4H-SiC [P63mc] (+1.5% biaxial strain in the (0001) plane) was studied in DFT (PBEsol), where its elastic strain energy equals 8.333 meV per atom and its average of the two in-plane principal stresses (tension taken as positive) equals 8.426 GPa.
ScCu2AlO4 [No. 12] (+0.5% biaxial strain in the (001) plane) was studied in SevenNet-l3i5 (machine-learned potential), where its elastic strain energy equals 0.514 meV per atom and its average of the two in-plane principal stresses (tension taken as positive) equals 1.418 GPa.
Within SevenNet-l3i5 (machine-learned potential), perovskite lanthanum lutetium oxide (+3% uniaxial strain along [010], other dimensions held) is found to have an elastic strain energy of 7.674 meV per atom and an axial stress under uniaxial loading (tensile positive) of 5.312 GPa.
Within PET-MAD-S 1.6 (machine-learned potential), C (carbon) [No. 227] (+1% biaxial strain in the (001) plane, other dimensions held) is found to have an elastic strain energy of 3.741 meV per atom and an average of the two in-plane principal stresses (tension taken as positive) of 10.63 GPa.
Hf3TiNb2N6 [C2/m] (+3% uniaxial strain along [001], other dimensions held) was studied in PET-OMat-S (machine-learned potential), where its elastic strain energy equals 12.12 meV per atom and its axial stress under uniaxial loading (tensile positive) equals 11.14 GPa.
SnGeO4 [No. 119] (+2.4% uniaxial strain along [001]) was studied in DFT (PBE), where its elastic strain energy equals 2.858 meV per atom and its axial stress under uniaxial loading (tensile positive) equals 3.146 GPa.
Within CHGNet 0.3.0 (machine-learned potential), 4H-barium ruthenate [No. 194] (+2% biaxial strain in the (0001) plane) is found to have an elastic strain energy of 4.363 meV per atom and an average of the two in-plane principal stresses (tension taken as positive) of 2.462 GPa.
LaFe3Sn2 [No. 191] (+1.6% biaxial strain in the (0001) plane, other dimensions held) was studied in MACE-MPA-0 (machine-learned potential), where its elastic strain energy equals 6.612 meV per atom and its average of the two in-plane principal stresses (tension taken as positive) equals 3.275 GPa.
Within SevenNet-0 (machine-learned potential), Pt8GeSi7 [No. 6] (+3% biaxial strain in the (100) plane, other dimensions held) is found to have an elastic strain energy of 26.29 meV per atom and an average of the two in-plane principal stresses (tension taken as positive) of 8.385 GPa.
Within SevenNet-0 (machine-learned potential), Ir2CoAl3 [C2/m] (-1.2% uniaxial strain along [010]) is found to have an elastic strain energy of 0.457 meV per atom and an axial stress under uniaxial loading (tensile positive) of -0.918 GPa.
Within DFT (PBE), ε-Ag3Sn [Pmmn] (+3% biaxial strain in the (010) plane) (remark: doubtful) is found to have an elastic strain energy of 13.30 meV per atom.
Mo2S3Te [No. 156] (-1.5% uniaxial strain along [0001]) was studied in DFT-LDA, where its elastic strain energy equals 0.939 meV per atom and its axial stress under uniaxial loading (tensile positive) equals -1.018 GPa.
IrPt3Si4 [No. 6] (-2.25% biaxial strain in the (001) plane) was studied in MACE-MPA-0 (machine-learned potential), where its elastic strain energy equals 15.01 meV per atom and its average of the two in-plane principal stresses (tension taken as positive) equals -7.335 GPa.
SnGe3O8 [No. 65] (-4.5% uniaxial strain along [001]) was studied in rigid-ion Morse (force field), where its elastic strain energy equals 30.83 meV per atom and its axial stress under uniaxial loading (tensile positive) equals -22.61 GPa.
Within rigid-ion Morse (force field), rutile GeO2 [P42/mnm] (+0.8% biaxial strain in the (001) plane) is found to have an elastic strain energy of 1.815 meV per atom and an average of the two in-plane principal stresses (tension taken as positive) of 3.802 GPa.
Within PET-OMat-S (machine-learned potential), Fe3Co2 [No. 12] (+1% biaxial strain in the (010) plane) is found to have an elastic strain energy of 1.736 meV per atom and an average of the two in-plane principal stresses (tension taken as positive) of 2.368 GPa.